Within r2SCAN, La3Li2Sn2 in Immm (+1.2% biaxial strain in the (001) plane) is found to have a DOS within ~0.2 eV of E_F of 0.882 states/eV per atom, a strain energy of 1.773 meV/atom and an average in-plane normal stress (+ tensile, − compressive) of 0.947 GPa.
HfPtS₆V in P3̄1c was studied in HSE06+D3(BJ), where its calculated band gap equals 0.00 eV.